* bare AlN(10-10), recoil ejection of Al from the surface, kick 50° from the outward normal at a random open azimuth to the Al atom, which has 3 Al-N bonds to the surface and lies 0.21 Å below the highest atom, 0.93 nm² cell at 0 K, one trajectory after a recoil of 22.91 eV: r2SCAN molecular dynamics max. Al restoring force 3.07 eV/Å, outward normal displacement of Al at peak force 1.68 Å, polar angle of the outgoing velocity as the Al comes free 73 deg, surface-parallel component of the Al kinetic energy at escape 7.17 eV, kinetic energy in the slab upon escape of the aluminum atom 1.99 eV, largest slab-atom displacement at the moment the ejected Al comes clear 1.08 Å